DFT results

TeO3 (P6322), Ta substituting for Te, 1 in 12 by r2SCAN+D3(BJ)-ATM → total magnetization of the cell 1 μ_B, max. atomic spin moment m_s 0.091 μ_B